HfVF₆ (I4/mmm)
functional: r2SCAN
net magnetic moment: 0.0 μB per atom

V₃S₂Se₄ (P3m1), using the Mo₃S₂Se₄ cell parameters
functional: r²SCAN+D3(BJ)
net magnetic moment: 0.3 μB per atom